Task: estimate the r2SCAN+rVV10 result for orthorhombic KBr3 (Pbcn, no. 60).
Answer: net magnetic moment μ 0.00 Bohr magnetons per atom

Task: estimate the PBEsol result for cubic CdPb3 (Pm-3m, no. 221).
Answer: net magnetic moment μ 0.00 Bohr magnetons per atom

Q: What does r2SCAN give for orthorhombic HfZr2Co (Cmcm, no. 63)?
A: The net magnetic moment μ is 0.00 Bohr magnetons per atom.

Q: What does LDA give for TaNbS (P4/nmm)?
A: The net magnetic moment μ is 0.00 Bohr magnetons per atom.

Task: estimate the r2SCAN result for Ba(IO3)2 (R3).
Answer: net magnetic moment μ 0.00 Bohr magnetons per atom

Q: What does r2SCAN+rVV10 give for triclinic WI4Cl2 (P-1, no. 2)?
A: The net magnetic moment μ is 0.00 Bohr magnetons per atom.

Q: What does r2SCAN+rVV10 give for hexagonal Cs2KAs (P63/mmc, no. 194)?
A: The net magnetic moment μ is 0.00 Bohr magnetons per atom.

Q: What does r2SCAN+rVV10 give for rhombohedral Zn3AlAsTe3 (R3m, no. 160)?
A: The net magnetic moment μ is 0.00 Bohr magnetons per atom.

Q: What does r2SCAN+rVV10 give for Zr3Sb (I-42m)?
A: The net magnetic moment μ is 0.00 Bohr magnetons per atom.

Task: estimate the HSE06 result for orthorhombic antiperovskite Ca3PN.
Answer: net magnetic moment μ 0.00 Bohr magnetons per atom

Task: estimate the r2SCAN result for tetragonal Li5La2Y (P4/mmm, no. 123).
Answer: net magnetic moment μ 0.21 Bohr magnetons per atom

Q: What does r2SCAN+rVV10 give for tetragonal KRuAs (P4/nmm, no. 129)?
A: The net magnetic moment μ is 0.00 Bohr magnetons per atom.